r²SCAN+rVV10 predicts that the band of the antisymmetric C-H stretch of CH3 bonded to N (the 2nd highest in wavenumber of 3 such; one mode per cell) at the reacting site after the step SiMe3(NMe2) → SiMe3* + NMe2* on clean β-Si3N4(0001) slab (A_cell = 1.5 nm²) (remark: not checked against measurements; the product may have lower forms) has an IR intensity per cell with the field normal to the surface of 5.6 km/mol.

LAK on r²SCAN geometries gives an O atom (bonded to 3 Ga at 1.89 to 1.90 Å) in non-crystalline Ga2O3 (melt-quench model no. 7, without defects) (remark: such values missed their lab check; a learned potential made the glass) a C_Q(¹⁷O) of 5.36 MHz.

RPBE on r²SCAN geometries gives magnesium on the hafnium site in HfC (No. 225) (remark: not checked against measurements) a solution energy of Mg relative to bulk Mg and bulk Hf of 4.42 eV.

HSE06 (relaxed in HSE06) gives V_O defect in amorphous Ga-Zn oxide, Ga/Zn = 1/2 (Fermi energy at EC, chemical potential set by ½O2) (remark: a learned potential made the glass; not checked against measurements) a formation energy standard deviation among defect sites, charge +2 of 0.61 eV.

LAK on r²SCAN geometries predicts that a Zn atom (bonded to 4 O; to 5 O without the defect; 2.11 Å from the defect) at an O vacancy (charge +2; the missing O was bonded to 2 Ga and 1 Zn; nearest metals Zn at 2.1 Å, Ga at 2.4 Å, Ga at 2.6 Å, Ga at 2.9 Å and Ga at 3.2 Å) in amorphous Ga-Zn oxide (Ga:Zn = 5:1) (remark: such values missed their lab check; a learned potential made the glass) has a ⁶⁷Zn C_Q of 25.9 MHz.

HSE06 on r²SCAN geometries gives an O atom (bonded to 2 In and 2 Zn; 3.29 Å from the defect) at an O vacancy (charge 0; the missing O was bonded to 2 In and 2 Zn; nearest metals In at 1.6 Å, Zn at 1.8 Å, In at 2.3 Å, Zn at 2.5 Å and Zn at 3.4 Å) in amorphous phase of In-Ga-Zn-O with 2:1:3 cation stoichiometry (remark: such values missed their lab check; a learned potential made the glass) a C_Q(¹⁷O) of 2.91 MHz.

HSE06 gives an indium–oxygen divacancy (Va_In–Va_O) in cubic In2O3 (on In bonded to 6 O at 2.19 Å on average, magnetization 1 μB per cell at charge +2 and 0 μB per cell at charge +1) (remark: one charge is never the lowest (negative U); a lower electronic state was found; the host also self-traps holes; such energies were too low in their lab check) a vertical photoluminescence energy for hole capture at charge +1 of 0.21 eV.

binary-encounter-Bethe (BEB) theory on Hartree-Fock orbitals with an ωB97M-V threshold predicts that gaseous SbMe2(OiPr) (name: isopropoxodimethylantimony) (remark: not checked against measurements) has an electron-impact TICS at 10 eV of 0.374 Å², an electron-impact TICS at 12 eV of 1.01 Å², an electron-impact TICS at 15 eV of 2.61 Å², an electron-impact TICS at 20 eV of 6.93 Å², an electron-impact TICS at 30 eV of 13.3 Å² and an electron-impact TICS at 50 eV of 18.5 Å².

r²SCAN predicts that an O atom (bonded to 4 In; 3.84 Å from the defect) at an O vacancy with one H 4.1 Å away (charge +1; as H on metal; the missing O was bonded to 4 In; the metals nearest to the vacant site are In at 2.2 Å, In at 2.3 Å, In at 2.5 Å, In at 2.7 Å and Zn at 2.9 Å) in a-In-Zn-O (cation ratio In:Zn = 5:1) (remark: not checked against measurements; a learned potential made the glass; without the cell's charged background, about 0.2 eV higher per unit of positive charge; with the core hole its sign may differ) has a ΔEB(O 1s, initial state) with respect to the pristine-film O average of 0.20 eV and an O 1s BE shift (initial state only, same atom, defective minus pristine) of 0.12 eV.

HSE06 predicts that copper on the lanthanum site in hexagonal La2O3 (No. 164) (total magnetic moment 0 μB for q = 0 and 1 μB for q = -1) (remark: it has rearranged away from the named sites) has a mass-weighted atomic displacement between the relaxed 0 and -1 charge states of 2.54 amu^½ Å and a largest shift in atomic position between the relaxed 0 and -1 charge states of 0.28 Å.

LC-ωPBE-D3(BJ)/SMD//B3LYP-D4 predicts that the aqueous cleavage of the Zr-O bond of Zr(OH)3-OZr(OH)3 (a cluster model of ZrO2) by H3PO4 (1 further explicit water, etchant at 1 mol/L, a path on which the metal first binds the new group) (remark: this method missed its lab check; includes the metal's uptake of water; the metal may hold too few waters; forms with a further bridge, which can be much lower, were left out) has a ΔG‡ of TS4 (Zr–O bond scission) measured from the separated reactants at 25 °C of -64.7 kJ mol⁻¹ and a ΔG(separated reactants → product complex) at 25 °C of -72.6 kJ mol⁻¹.

G0W0@ωB97X-D3(BJ)//ωB97X-D3(BJ) gives gaseous Si(vinyl)4 (name: tetravinylsilane) (remark: not checked against measurements) a binding energy of occupied level 11, counted from the highest, with levels of like energy grouped of 23.9 eV and a binding energy of occupied level 12, counted from the highest, with levels of like energy grouped of 24.4 eV.

PBEsol gives Ti-for-Ni substitution at the Σ5 (210)[001] symmetric tilt grain boundary in NiAl of CsCl type (one impurity atom per 0.73 nm²) (remark: not checked against measurements) an E_seg,min (from a substitutional site in bulk NiAl, negative if bound) of -1.01 eV.

PBEsol ΔSCF on r²SCAN+rVV10 geometries gives a Ga atom (in CH4GaO; bonded to O and C, and to 2 O of the surface) of the adsorbed product of the step O-GaMe2* + H2O → O-GaMe(OH)* + CH4 (earlier: GaMe3 binds at O-H and loses Me as CH4) on hydroxylated rutile SnO2(110) slab, 4.7 terminal OH and 4.7 μ-OH per nm² (areal coverage of 0.78 per square nanometer) (remark: not checked against measurements; the product may have lower forms) a shift in gallium 2p3/2 core-electron binding energy (ΔCEBE) from Ga bonded to 3 C in the free Ga(CH₃)₃ molecule of -0.42 eV.

RPBE//rev-vdW-DF2 predicts that Hf(cyclo[C(CH2)CHCHCHCH])(MeCp) adsorbed on Hf/N-terminated HfN(100) (remark: the same calculation in rev-vdW-DF2 missed its lab check; an adsorbate's ring lies on the surface, and has nearly left its metal) has a formation energy E_f with respect to solid hafnium and gaseous CH4 and H2 of 13.26 eV.

HISS gives an N vacancy with added O near the interface of Si3N4 on the polar faces of Al0.25Ga0.75N (in Al0.25Ga0.75N, 3.9 Å from the metal-polar Al0.25Ga0.75N(0001)/Si3N4 interface (no. 1)) (remark: one site in one model; a metastable level in HSE06; the same calculation in HSE06 missed its lab check) a +1/0 trap level above the Al0.25Ga0.75N valence band edge of 4.42 eV and a 0/-1 trap level above the Al0.25Ga0.75N valence band edge of 4.33 eV.